Boltzmann equation in r²SCAN+rVV10 predicts that trigonal MgZnSeS (P3m1) has a share of the lattice thermal conductivity that is tunnelling between modes at 300 K by the Boltzmann equation in r2SCAN of 0.44 %, a ratio of the best direction's lattice thermal conductivity to the worst's at 300 K by the Boltzmann equation in r2SCAN of 1.39, a lattice thermal conductivity in its worst direction at 300 K by the Boltzmann equation in r2SCAN of 13.60 W/(m K), a mean width of the phonons, as a share of their frequency, at 300 K by the Boltzmann equation in r2SCAN of 1.02 % and a mean lattice thermal conductivity in r2SCAN with dispersion forces at 300 K of 17.1 W/(m K). Boltzmann equation in r²SCAN predicts that orthorhombic NaLa(CO$_{3}$)$_{2}$ (Pmc2$_{1}$) has a share of the lattice thermal conductivity that is tunnelling between modes at 300 K by the Boltzmann equation in r2SCAN of 23.16 %, a ratio of the best direction's lattice thermal conductivity to the worst's at 300 K by the Boltzmann equation in r2SCAN of 1.44, a lattice thermal conductivity in r2SCAN at 300 K in the worst direction of 1.33 W/(m K), a mean width of the phonons, as a share of their frequency, at 300 K by the Boltzmann equation in r2SCAN of 4.50 % and a mean lattice thermal conductivity at 300 K by the Boltzmann equation in r2SCAN of 1.70 W/(m K). Boltzmann equation in r²SCAN+rVV10 predicts that AgCuAl2Te4 (I-4) has a share of the lattice thermal conductivity that is tunnelling between modes at 300 K by the Boltzmann equation in r2SCAN of 2.00 %, a ratio of the lattice thermal conductivity in r2SCAN with dispersion forces at 300 K in the best direction to that in the worst of 1.23, a lattice thermal conductivity in r2SCAN with dispersion forces at 300 K in the worst direction of 3.40 W/(m K), a mean width of the phonons, as a share of their frequency, in r2SCAN with dispersion forces at 300 K of 1.6 % and a mean lattice thermal conductivity at 300 K by the Boltzmann equation in r2SCAN of 3.92 W/(m K). Boltzmann equation in r²SCAN predicts that γ-Li$_{2}$BeSiO$_{4}$ has a share of the lattice thermal conductivity that is tunnelling between modes at 300 K by the Boltzmann equation in r2SCAN of 4.07 %, a ratio of the lattice thermal conductivity in r2SCAN at 300 K in the best direction to that in the worst of 1.46, a lattice thermal conductivity in r2SCAN at 300 K in the worst direction of 13.12 W/(m K), a mean width of the phonons, as a share of their frequency, in r2SCAN at 300 K of 1.8 % and a mean lattice thermal conductivity at 300 K by the Boltzmann equation in r2SCAN of 15.47 W/(m K).